DFT results

[WC] Mg₂ScSn (P4/mmm), 6 GPa: DOS near EF (about ±0.2 eV) = 0.362 states/eV per atom, mean magnitude of the group velocity on the Fermi surface = 6.439 10⁵ m/s
[MACE-MPA-0+D3(BJ) (machine-learned potential)] SrSbNO₂ (Ima2): atomic volume = 13.5 A^3/atom
[r²SCAN+D3(BJ)-ATM] SiBiTe₃ (R3̄): E_f = -0.22 eV atom⁻¹
[DFT-PBEsol] Tl₃VO₄ (Imm2): atomic volume = 19.0 A^3/atom
[SevenNet-l3i5 (machine-learned potential)] In₂Ga₂PSb₃ (Cm): atomic volume = 30.4 A^3/atom
[HSEsol] Ti2Ga (P-62m): calculated electronic band gap = 0.00 eV
[HSE06+D3] 2H-WS₂, [0001], [11̄00] shear strain component = +6.75%: calculated electronic band gap = 1.65 eV; vs lab value: unstrained WS2 (2H, P63/mmc): band gap = 1.35 eV (bulk)
[r²SCAN+rVV10] ZrTiS₄ (P3̄m1), biaxial ε∥ = -0.75%, (0001) plane: atomic volume = 20.8 A^3/atom